Calculated properties

Q: What does r2SCAN+rVV10 give for the band of the antisymmetric Mo-Cl stretch of Cl bonded to Mo (one mode per cell) at the reacting site after the step O-H* + (O)2MoCl3* → (O)3MoCl2* + HCl (earlier: MoCl5 binds at O-H and loses Cl as HCl, then the grafted group loses Cl as HCl to another O-H) on a-SiO₂ (4.1 OH/nm²) (lateral cell size 1.5 nm²) (remark: such values missed their lab check in r2SCAN+rVV10; one small patch, and a learned potential made the glass; the product may have lower forms; less sure, as it couples to atoms that were held)?
A: The harmonic wavenumber is 405 1/cm and the vibrational wavenumber in the harmonic approximation with hydrogen exchanged for deuterium is 406 1/cm.

Q: What does r2SCAN+rVV10 give for the band of the C-H stretch of CH3 bonded to N (the 2nd highest in wavenumber of 3 such; one mode per cell) at the reacting site after the step SiMe3(NMe2) → SiMe3* + NMe2* on bare La₂O₃(0001) in its hexagonal phase (lateral cell size 1.2 nm²) (remark: such values missed their lab check in r2SCAN+rVV10; the product may have lower forms)?
A: The harmonic wavenumber is 2855 1/cm, the ν_anh (Morse estimate) is 2708 1/cm and the vibrational wavenumber in the harmonic approximation with hydrogen exchanged for deuterium is 2086 1/cm.

Task: estimate the HSE06 at r2SCAN's lattice result for a fluorine–calcium defect pair (Fᵢ–Ca_Ga) in wurtzite gallium nitride (charge -1, C1 symmetry, local vibrational mode: the highest of 9, mostly of atoms other than the defect's F).
Answer: harmonic wavenumber 854 1/cm

Task: estimate the PBEsol at r2SCAN's lattice result for a fluorine–phosphorus defect pair (Fᵢ–P_Si) in zincblende Si₀.₅Ge₀.₅ in F4̄3m, No. 216 (an ordered alloy, charge 0, Cs symmetry, local vibrational mode: the highest of 7, mostly of atoms other than the defect's F and P).
Answer: harmonic mode frequency ω (64-site supercell, Brillouin zone sampled at one point) 421 1/cm

Q: What does rev-vdW-DF2 give for the band of the antisymmetric deformation of CH3 bonded to Si (6 modes per cell) at the reacting site after the step N-H* + SiMe3(NMe2) → N-SiMe3* + HNMe2 on β-Si₃N₄(101̄0) with surface densities of 4.5 nm⁻² for NH₂ and 4.5 nm⁻² for NH (lateral cell size 1.3 nm²) (remark: such values missed their lab check in r2SCAN+rVV10; the product may have lower forms)?
A: The harmonic freq. (intensity-weighted avg.) is 1416 1/cm.

Q: What does r2SCAN+rVV10 give for a gain peak (mostly the Si-H stretch of SiH bonded to Ge and two Si) in the infrared difference spectrum (after less before, reacting groups only, field normal to the surface, 20 cm-1 line width) of the step BH3(g) → BH2* + H* (at two bonded surface atoms (bare Ge and bare Ge)) on H-terminated Si(110) (apart from the reaction site) (lateral cell size 1.3 nm²) (remark: the product may have lower forms)?
A: The harmonic wavenumber is 2154 1/cm.

Task: estimate the HSE06 at r2SCAN's lattice result for a carbon–sulfur defect pair (Cᵢ–S_C) in C (carbon) in Fd3̄m, No. 227 (charge +2, C1 symmetry, local vibrational mode: the highest of 3 found about its light atoms, mainly a stretch of C-C).
Answer: harmonic wavenumber 1873 1/cm

Q: What does rev-vdW-DF2 give for the band of the skeletal bend at C bonded to two C and three Ru (mixed with the Ru-C stretch of CH bonded to two C and Ru; bend of CH bonded to two C and Ru; one mode per cell) at the reacting site after the step C5H5* → C5H4* + H* (earlier: Cp is adsorbed alone) on clean Ru(0001) (lateral cell size 1.0 nm²) (remark: such values missed their lab check in r2SCAN+rVV10; the product may have lower forms)?
A: The harmonic wavenumber is 629 1/cm.

Task: estimate the PBEsol at r2SCAN's lattice result for a vacancy–nitrogen defect pair (V_Al–N_O) in θ-alumina (charge +4, at a 3-fold site of O, Cs symmetry, local vibrational mode: the 3rd highest of 3, mostly of atoms other than the defect's N) (remark: its lab check passed, but had no case like this; the structure may be metastable in r2SCAN).
Answer: harmonic mode frequency ω (100-site supercell, Brillouin zone sampled at one point) 1075 1/cm

Task: estimate the rev-vdW-DF2 result for the band of the rock of CH3 bonded to Si (the 3rd highest in wavenumber of 3 such; one mode per cell) at the reacting site after the step O-H* + SiMe3(NMe2) → O-SiMe3* + HNMe2 on a-InGaZnO₄ (6.9 OH/nm²) (lateral cell size 1.2 nm²) (remark: such values missed their lab check in r2SCAN+rVV10; one small patch, and a learned potential made the glass; the product may have lower forms).
Answer: harmonic wavenumber 641 1/cm

Q: What does RPBE at r2SCAN's lattice give for a scandium–nitrogen defect pair (Sc_Zr–N_O) in monoclinic zirconia in P2₁/c, No. 14 (charge +4, at a 3-fold site of O, C1 symmetry, local vibrational mode: the 2nd highest of 2) (remark: its lab check passed, but had no case like this; the structure may be metastable in r2SCAN)?
A: The harmonic mode frequency ω (72-site supercell, Brillouin zone sampled at one point) is 846 1/cm.

Task: estimate the r2SCAN result for a carbon–aluminum defect pair (C_O–Al_Hf) in ordered Hf₀.₅Zr₀.₅O₂ in Pc, No. 7 (polar orthorhombic phase, Hf and Zr in alternate (001) planes, charge 0, at a 3-fold site of O, C1 symmetry, local vibrational mode: the 2nd highest of 2) (remark: its lab check passed, but had no case like this; may lie within the host's longitudinal optical band).
Answer: harmonic wavenumber 799 1/cm and harmonic frequency with ¹³C substituted for ¹²C at the defect C atom 792 1/cm

Q: What does r2SCAN+rVV10 give for the band of the symmetric Si-C stretch of CH3 bonded to Si (one mode per cell) at the reacting site after the step SiMe3* → SiMe2* + Me* (earlier: SiMe3(NMe2) dissociates at its bond to NMe2) on clean Ir(111) (lateral cell size 1.0 nm²) (remark: such values missed their lab check in r2SCAN+rVV10; the product may have lower forms)?
A: The harmonic wavenumber is 669 1/cm and the vibrational wavenumber in the harmonic approximation with hydrogen exchanged for deuterium is 605 1/cm.

Task: estimate the r2SCAN result for a lithium–aluminum defect pair (Li_Zn–Al_Zn) in wurtzite zinc oxide in P6₃mc, No. 186 (charge 0, Cs symmetry, local vibrational mode: the highest of 10, mainly a stretch of O-Al) (remark: its lab check passed, but had no case like this).
Answer: harmonic wavenumber 740 1/cm and harmonic frequency ω with an O atom 1.76 Å away from the defect's Al labeled as ¹⁸O instead of ¹⁶O 718 1/cm

Q: What does RPBE at r2SCAN's lattice give for Be on Ga's site next to Ca on Ga's site in β-Ga2O3 in C2/m (charge 0, at a 6-fold site of Ga and a 4-fold site of Ga, C1 symmetry, local vibrational mode: the highest of 2) (remark: its lab check passed, but had no case like this)?
A: The harmonic wavenumber is 945 1/cm.

Q: What does r2SCAN+rVV10 give for the band of the bend of SiH bonded to three Mo (the lower in wavenumber of 2 such; one mode per cell) at the reacting site after the step SiH4 → SiH3* + H* on clean Mo(110) (lateral cell size 1.1 nm²) (remark: such values missed their lab check in r2SCAN+rVV10; the product may have lower forms)?
A: The harmonic wavenumber is 506 1/cm and the vibrational wavenumber in the harmonic approximation with hydrogen exchanged for deuterium is 380 1/cm.

Q: What does rev-vdW-DF2 give for the band of the bend of OH bonded to two Hf (the highest in wavenumber of 4 such; one mode per cell) at the reacting site after the step O-H* + HfCl4 → O-HfCl3* + HCl on hydroxylated m-HfO₂(001) with 7.6 bridging OH/nm² (lateral cell size 1.1 nm²) (remark: such values missed their lab check in r2SCAN+rVV10; the product may have lower forms)?
A: The harmonic wavenumber is 1203 1/cm.

Task: estimate the r2SCAN result for P on Si's site next to interstitial F in 4H-SiC in P63mc (4H polytype, charge 0, Cs symmetry, local vibrational mode: the highest of 2 found about its light atoms, mostly of atoms other than the defect's P and F, in a phonon gap) (remark: its lab check passed, but had no case like this; further local modes may be missing).
Answer: harmonic wavenumber 699 1/cm

Q: What does PBEsol give for the band of the antisymmetric C-H stretch of CH3 bonded to Si (the lower in wavenumber of 2 such; 4 modes per cell) at the reacting site after the step SiMe3(NMe2) → SiMe3* + NMe2* on clean Al(111) (lateral cell size 1.1 nm²) (remark: such values missed their lab check in r2SCAN+rVV10; the product may have lower forms)?
A: The harmonic freq. (intensity-weighted avg.) is 3011 1/cm.

Task: estimate the PBEsol result for the band of the antisymmetric C-H stretch of CH3 bonded to N (the higher in wavenumber of 2 such; 2 modes per cell) at the reacting site after the step SiMe3(NMe2) → SiMe3* + NMe2* on bare InP(110) (1.5 nm² cell) (remark: the product may have lower forms).
Answer: harmonic freq. (intensity-weighted avg.) 2969 1/cm

Q: What does PBEsol give for a vacancy–oxygen defect pair (V_W–O_Se) in 2H-tungsten diselenide (2H polytype, at the measured lattice, charge -1, Cs symmetry, local vibrational mode: the highest of 4) (remark: the ground state's spin is unsure)?
A: The harmonic wavenumber is 594 1/cm.

Task: estimate the PBEsol at r2SCAN's lattice result for a hydrogen–hydrogen defect pair (Hᵢ–Hᵢ) in alpha-quartz germanium dioxide (charge 0, C2 symmetry, local vibrational mode: the 2nd highest of 5, a rattling of H2 mixed with its rotation, which is far from harmonic, in a phonon gap) (remark: its lab check passed, but had no case like this).
Answer: harmonic wavenumber 738 1/cm

Q: What does r2SCAN+rVV10 give for the band of the antisymmetric N-C stretch of CH3 bonded to N (mixed with the rock of CH3 bonded to N; one mode per cell) at the reacting site after the step SiMe3(NMe2) → SiMe3* + NMe2* on clean Cu(100) (lateral cell size 1.0 nm²) (remark: such values missed their lab check in r2SCAN+rVV10; the product may have lower forms)?
A: The harmonic wavenumber is 1132 1/cm.

Task: estimate the PBEsol result for a carbon–carbon defect pair (C_S–C_S) in 2H-tungsten disulfide in P6₃/mmc, No. 194 (2H polytype, at the measured lattice, charge -2, D3h symmetry, local vibrational mode: the 3rd highest of 5, shared by the defect's C and C).
Answer: harmonic wavenumber 673 1/cm